the reaction Ru(tmm)(CO)3* → Ru(tmm)(CO)2* + CO* on Ru(10-15) precovered with 11.8 H per nm², 1.69 nm² cell, tmm: trimethylenemethane; rev-vdW-DF2 (remark: this method missed its lab check on clean surfaces' barriers); energy of the transition state relative to the gas-phase reactant: -3.45 eV